First-principles data

Formula; Space group; Theory; Result
ZnN4H8Te; P21; r2SCAN+rVV10 shifted to the HSE06 gap; "refractive index nb at 589 nm 1.98; index of refraction at 589 nm for light polarized perpendicular to the ab-plane 2.02; refractive index along the a axis at 589 nm 2.12"
RbPCl4; C2/m; r2SCAN+rVV10 shifted to the HSE06 gap; "index of refraction at 589 nm along a principal axis tilted 21° from a 1.68; refractive index nb at 589 nm 1.78; refractive index at 40° from [001] at a wavelength of 589 nm 1.80"
CoRb2F5; Pmmm; r2SCAN+U shifted to the HSE06 gap; "refractive index along the a axis at 589 nm 1.46; refractive index nb at 589 nm 1.49; refractive index along the c axis at 589 nm 1.49"
AgSrSeBr; R-3m; r2SCAN+rVV10 shifted to the HSE06 gap; "real part of the refractive index at 589 nm with the electric field perpendicular to c 2.35; refractive index along the c axis at 589 nm 2.28"
Bi4MgP8O28; P1; r2SCAN shifted to the HSE06 gap; "real part of the refractive index at 589 nm with the electric field 36° off the b axis 1.77; index of refraction at 589 nm along a principal axis tilted 46° from a 1.83; refractive index at 46° from [001] at a wavelength of 589 nm 1.87"
KCuGaF6; P21/c; r2SCAN shifted to the HSE06 gap; "index of refraction at 589 nm along a principal axis tilted 4° from a 1.42; refractive index nb at 589 nm 1.43; index of refraction at 589 nm almost perpendicular to the ab-plane 1.46"
HfKRbS3; C2/c; r2SCAN+rVV10 shifted to the HSE06 gap; "refractive index at 589 nm nearly parallel to a* 2.03; refractive index nb at 589 nm 2.20; refractive index at 10° from [001] at a wavelength of 589 nm 2.24"
Na2PdPtO4; P2/m; r2SCAN shifted to the HSE06 gap; "index of refraction at 589 nm along a principal axis tilted 25° from a 2.11; refractive index nb at 589 nm 2.51; refractive index at 51° from [001] at a wavelength of 589 nm 2.64"
Mg8B5N10I; Imma; r2SCAN shifted to the HSE06 gap; "refractive index along the a axis at 589 nm 2.01; refractive index nb at 589 nm 1.75; refractive index along the c axis at 589 nm 1.75"
In2Ba2Si3O10S; Pca21; r2SCAN shifted to the HSE06 gap; "refractive index along the a axis at 589 nm 1.84; refractive index nb at 589 nm 1.86; refractive index along the c axis at 589 nm 1.82"
SrEr2O4; Pnma; r2SCAN shifted to the HSE06 gap; "refractive index along the a axis at 589 nm 1.91; refractive index nb at 589 nm 1.95; refractive index along the c axis at 589 nm 1.93"
PtAgF6; C2/c; r2SCAN shifted to the HSE06 gap; "refractive index nb at 589 nm 2.83; refractive index along the a axis at 589 nm 2.15; index of refraction at 589 nm for light polarized perpendicular to the ab-plane 3.21"